{"compound": "HfZrSSe₂Te", "space_group": "P1, No. 1", "method": "HSE06+D3(BJ)", "enthalpy of mixing ΔH_mix from the Pm end members Zr₂SSe₂Te and Hf₂SSe₂Te [meV atom⁻¹]": 0.353}